Simulation summary

P63/mmc Ru(0001) on P212121 BeO2H2(101) by r²SCAN+rVV10 -> minimum interfacial distance 2.15 angstrom, potential step due to the interface dipole 1.56 eV
R-3m Bi2Te3(0001) covered by Pm-3m TaIr3(110) by r²SCAN+rVV10 -> minimum interfacial distance 2.66 angstrom, potential step due to the interface dipole -0.0689 eV